hybrid DFT (HSE06) predicts that zinc substituting for gallium (ZnGa) (12-fold site) in La3Ga3Al8 in Immm (sublattice concentration 1/9) has a density of states within about 0.4 eV of the Fermi energy of 0.265 states/eV per atom.
SOGGA predicts that SrAg7Zn5 in C2 has a density of states within about 0.4 eV of the Fermi energy of 0.344 states/eV per atom.
vdW-DF2 gives ScPtPd6 in P4/mmm a density of states within about 0.4 eV of the Fermi energy of 1.161 states/eV per atom.
DFT (PBEsol) predicts that Y5Te in P4/mmm has a density of states within about 0.4 eV of the Fermi energy of 1.317 states/eV per atom.
DFT (r2SCAN) predicts that a neutral vacancy on the carbon sublattice (VC) (next to 6 Nb) in Nb2WAlC2 in P63mc (48-atom host supercell) has a density of states within about 0.4 eV of the Fermi energy of 0.389 states/eV per atom.
DFT (r2SCAN) predicts that S substituting for P in In4NP2As in Pmm2 (1 in 8) has a density of states within about 0.4 eV of the Fermi energy of 0.102 states/eV per atom.
DFT (PBEsol) predicts that a neutral vacancy on the tin sublattice (VSn) in SnGe11 in R3 (48-atom host supercell) has a density of states within about 0.4 eV of the Fermi energy of 0.186 states/eV per atom.
r2SCAN+rVV10 predicts that BaSrAu2Sn in C2 has a density of states within about 0.4 eV of the Fermi energy of 0.332 states/eV per atom.
DFT-LDA gives arsenic substituting for nitrogen (AsN) in ordered Sc1.5Al0.5N in P63/mmc (sublattice concentration 1/16) a density of states within about 0.4 eV of the Fermi energy of 0.401 states/eV per atom.
DFT (r2SCAN) predicts that platinum substituting for zirconium (PtZr) (6-fold site) in hexagonal ZrO in P-62m (sublattice concentration 1/27) has a density of states within about 0.4 eV of the Fermi energy of 0.217 states/eV per atom.
hybrid DFT (HSE06) gives palladium substituting for germanium (PdGe) in A15 Cr3Ge (Pd doping level: 25%) a density of states within about 0.4 eV of the Fermi energy of 0.505 states/eV per atom.
DFT (PBEsol) gives ordered Si0.5Ge0.25Sn0.25 in R-3m a density of states within about 0.4 eV of the Fermi energy of 0.077 states/eV per atom.
DFT-LDA gives a neutral O interstitial in Ni2B in Pnma (24-atom cell) a density of states within about 0.4 eV of the Fermi energy of 0.491 states/eV per atom.
r2SCAN+SOC gives potassium substituting for barium (KBa) in Ba2HfTaO6 in Fm-3m (sublattice concentration 1/8) a density of states within about 0.4 eV of the Fermi energy of 0.173 states/eV per atom.
DFT-LDA gives Rh2Al5 in P63/mmc a density of states within about 0.4 eV of the Fermi energy of 0.177 states/eV per atom.
hybrid DFT (HSE06) predicts that Ba5Sr2Ca5 in C2/m has a density of states within about 0.4 eV of the Fermi energy of 1.218 states/eV per atom.